Simulation summary

* 1L PdSe₂ on a HfTe₂ electrode: r2SCAN+rVV10 unrelaxed work of separation 0.258 J/m², spacing 3.30 Å, work function of the contact 4.87 eV, change of vacuum level on adding the sheet 0.0555 eV
* Rh(001) in contact with ZnTiO₃(101̄4): r2SCAN+rVV10 with HSE06 band edges electron barrier 1.90 eV
* InGaP₂(001) with a Pt₂Si overlayer: DFT-r2SCAN interface energy 0.541 J/m²
* Fm3̄m NaI(110) with a Fm3̄m Mg₂Si(110) overlayer: r2SCAN+rVV10 with HSE06 band edges valence offset (film less substrate) 3.24 eV, conduction offset (film less substrate) -0.695 eV